We ran DFT-PBE on the calcium magnesium zinc nitride CaMgZnN2 in P2/c and found that its average distance from the Ca site to its first coordination shell is 2.712 Å.
When a 2D sheet of carbon (+3% in-plane biaxial strain) is calculated with DFT-PBE, the energy difference ΔE with respect to the unstrained lattice is 56.76 meV atom⁻¹ and the average in-plane stress (tensile positive) is 10.73 N/m.
We ran DFT-PBE on CdGeCS in Pmm2 and found that its average volume per atom is 18.5 Å³ per atom.
We ran DFT-PBE on chalcopyrite silver aluminium selenide (remark: without LO-TO splitting) and found that its highest phonon wavenumber at q = 0 (without LO–TO splitting) is 343 1/cm.